PBE+D3(BJ) gives the (110) facet of orthorhombic tridymite (silicon dioxide) [C222_1] (4.4-Å-thick slab) (remark: doubtful: it includes the strain energy of another functional's geometry) a surface energy per unit area of 0.63 J/m^2. Experiment gives SiO2 (amorphous) a mean surface energy of 0.26 J/m² (siloxane (Si-O-Si) surface). PBE predicts that the InAlAsSb(11-20) surface [R3m] (8.7-Å-thick slab) has a surface energy per unit area of 0.35 J/m^2. MACE-MPA-0 (machine-learned potential) predicts that the (11-20) facet of niggliite (PtSn) (6.2-Å-thick slab) has a surface energy per unit area of 0.91 J/m^2. PET-MAD-S 1.6 (machine-learned potential) gives the Zr2Au(100) surface [I4/mmm] (8.3-Å-thick slab) a surface energy per unit area of 1.99 J/m^2. PBE gives the Hf4C3N(11-20) surface [R-3m] (6.5-Å-thick slab) (remark: doubtful: it includes the strain energy of another functional's geometry) a surface energy per unit area of 3.47 J/m^2. PBEsol predicts that the (001) surface of TiAu4 [I4/m] (7.9 Å film) has a surface energy per unit area of 1.71 J/m^2. r2SCAN gives the (010) surface of orthorhombic MgSiN2 [Pna21] (6.5 Å film) a surface energy per unit area of 2.17 J/m^2. PBE gives the Mg2HgZn2Te5(11-20) surface [R3m] (6.8-Å-thick slab) a surface energy per unit area of 0.24 J/m^2. LDA gives the MnP-type platinum monogermanide(100) surface [Pnma] (11.4-Å-thick slab) a surface energy per unit area of 1.66 J/m^2. PET-MAD-S 1.6 (machine-learned potential) gives the Cd2HgS2Se(11-20) surface [P3m1] (8.5-Å-thick slab) a surface energy per unit area of 0.33 J/m^2. SevenNet-0 (machine-learned potential) gives the (001) surface of RuNiGeSi [P21] (4.7 Å film) a surface energy per unit area of 1.12 J/m^2. PBE predicts that the ScAlN2(11-20) surface [P3m1] (8.3-Å-thick slab) (remark: doubtful: it includes the strain energy of another functional's geometry) has a surface energy per unit area of 1.51 J/m^2. r2SCAN predicts that the Hg3Zn2CdS3Se3(10-10) surface [P31m] (18.5-Å-thick slab) has a surface energy per unit area of 0.27 J/m^2. PBEsol predicts that the Hf3Ge2(100) surface [P4/mbm] (14.2-Å-thick slab) has a surface energy per unit area of 2.39 J/m^2. PBEsol predicts that the (11-20) surface of Ga3AlAs4 [P3m1] (8.1 Å film) (remark: doubtful: it includes the strain energy of another functional's geometry) has a surface energy per unit area of 0.65 J/m^2. PBEsol predicts that the TiCu2(001) surface [Cmcm] (6.5-Å-thick slab) has a surface energy per unit area of 1.86 J/m^2.